Computed values

compound & space group & system & functional & remark & result & experiment \\
\hline
TiAlO3 & R-3 & +0.5% biaxial strain in the (0001) plane & DFT (PBEsol) & - & density of states within about 0.2 eV of the Fermi energy 0.395 states/eV per atom; degree of spin polarisation around E$_F$ 98.10 %; largest on-site spin moment 0.829 μB; energy relative to the unstrained structure 0.561 meV per atom; direction-averaged in-plane stress σ$_{ip}$ (positive for tension) 2.122 GPa & - \\
LaAlSe$_3$ & #221 & - & r2SCAN+D3(BJ) & - & density of states within about 0.2 eV of the Fermi energy 0.145 states/eV per atom & - \\
Mg$_2$CuAl & #194 & - & MS-PBEl & - & density of states within about 0.2 eV of the Fermi energy 0.311 states/eV per atom & - \\
YLu$_2$Ag$_3$ & #123 & - & DFT (PBEsol) & - & density of states within about 0.2 eV of the Fermi energy 0.544 states/eV per atom & - \\
MnPtFe$_4$ & #65 & - & mBEEF & - & density of states within about 0.2 eV of the Fermi energy 0.599 states/eV per atom; degree of spin polarisation around E$_F$ -51.50 %; largest on-site spin moment 3.724 μB & - \\
Ag5NiSn2 & R3m & on the lattice of Cu5NiSn2 & r2SCAN meta-GGA & - & density of states within about 0.2 eV of the Fermi energy 0.248 states/eV per atom & - \\
Ta$_3$Ti$_2$W$_3$ & #71 & -0.8% axial strain in the [001] direction & BLYP & - & density of states within about 0.2 eV of the Fermi energy 1.086 states/eV per atom & - \\
CrV$_2$WN$_4$ & #187 & -3% axial strain in the [0001] direction & r2SCAN meta-GGA & - & density of states within about 0.2 eV of the Fermi energy 0.511 states/eV per atom; energy relative to the unstrained structure 21.07 meV per atom; stress along the uniaxial loading direction (positive for tension) -25.52 GPa & - \\
1T-titanium(IV) telluride & #164 & (11-20) plane strained biaxially by -2% & r2SCAN+D3(BJ) & - & density of states within about 0.2 eV of the Fermi energy 0.416 states/eV per atom; mean Fermi velocity ⟨v$_F$⟩ 4.248 10⁵ m/s; energy relative to the unstrained structure 5.016 meV per atom; direction-averaged in-plane stress σ$_{ip}$ (positive for tension) -1.589 GPa & - \\
tetramanganese nitride & #221 & - & DFT-LDA & doubtful: the run may have ended in a false, metastable or unconverged electronic or spin state & density of states within about 0.2 eV of the Fermi energy 1.426 states/eV per atom; largest on-site spin moment 0.000 μB & ordered moment 3.7 μB (for Mn, 300 K, corner Mn site, neutron diffraction) \\
TiNi$_4$Al$_5$ & #123 & - & TPSS & - & density of states within about 0.2 eV of the Fermi energy 0.498 states/eV per atom & - \\
Hf$_2$Mn$_3$Ga & #166 & - & vdW-DF-cx & - & density of states within about 0.2 eV of the Fermi energy 1.003 states/eV per atom & - \\
Hf$_3$Pt$_2$FeAl$_3$ & #189 & - & r2SCAN meta-GGA & doubtful & density of states within about 0.2 eV of the Fermi energy 0.425 states/eV per atom & - \\
Sc$_3$Au$_2$In & #123 & - & HSE06 hybrid DFT & - & density of states within about 0.2 eV of the Fermi energy 0.430 states/eV per atom & - \\
tetragonal monostrontium ruthenate & #140 & P = 4.5 GPa & DFT-LDA & - & density of states within about 0.2 eV of the Fermi energy 0.743 states/eV per atom; degree of spin polarisation around E$_F$ -10.53 %; largest on-site spin moment 0.801 μB & SrRuO3 (perovskite, Pnma) at ambient pressure: ordered moment 1.4 μB (for Ru, neutron diffraction) \\
RaSrCaFeS$_6$ & #216 & - & HSE06 hybrid DFT & - & density of states within about 0.2 eV of the Fermi energy 0.286 states/eV per atom; degree of spin polarisation around E$_F$ -47.09 %; largest on-site spin moment 3.106 μB & - \\
CaF2-type cobalt disilicide & - & - & DFT (PBEsol) & - & density of states within about 0.2 eV of the Fermi energy 0.340 states/eV per atom; mean Fermi velocity ⟨v$_F$⟩ 7.579 10⁵ m/s; shear modulus (VRH average) 73.33 GPa; VRH Young's modulus 195.5 GPa; elastic stiffness coefficient c$_{11}$ 262.8 GPa; elastic stiffness coefficient c$_{12}$ 160.9 GPa & Young's modulus 160 GPa, C11 225 GPa (single crystal, 298 K, ultrasonic), C12 138 GPa (single crystal, 298 K, ultrasonic) \\
MnCo2Ge & Fm-3m & +1.6% biaxial strain in the (001) plane & PBEsol+SOC & - & density of states within about 0.2 eV of the Fermi energy 0.325 states/eV per atom; largest on-site spin moment 3.031 μB; largest magnitude of the atomic orbital moment μ$_L$ 0.029 μB & unstrained MnCo2Ge (L21, Fm-3m): ordered moment 3.6 μB (for Mn) \\
Zr3GaN & Cmcm & - & AM05 & - & density of states within about 0.2 eV of the Fermi energy 0.598 states/eV per atom & - \\
Cu8Ge & I4/mmm & +0.5% biaxial strain in the (001) plane & r2SCAN meta-GGA & - & density of states within about 0.2 eV of the Fermi energy 0.276 states/eV per atom; energy relative to the unstrained structure 0.217 meV per atom; direction-averaged in-plane stress σ$_{ip}$ (positive for tension) 0.716 GPa & - \\
Sr$_2$Zn$_3$Al$_5$ & #115 & - & PBEsol+D3(BJ) & doubtful & density of states within about 0.2 eV of the Fermi energy 0.352 states/eV per atom & - \\
WSiSe & #129 & - & LDA (VWN) & - & density of states within about 0.2 eV of the Fermi energy 0.389 states/eV per atom & - \\
Mo$_2$HfVN$_4$ & #160 & - & r2SCAN meta-GGA & - & density of states within about 0.2 eV of the Fermi energy 0.324 states/eV per atom; degree of spin polarisation around E$_F$ -18.81 %; largest on-site spin moment 1.351 μB & - \\
TaCo$_4$Al$_5$ & #123 & (001)-plane biaxial strain: +1%, cell clamped out of plane & HSE06 hybrid DFT & - & density of states within about 0.2 eV of the Fermi energy 0.273 states/eV per atom; energy relative to the unstrained structure 3.424 meV per atom; direction-averaged in-plane stress σ$_{ip}$ (positive for tension) 4.433 GPa & - \\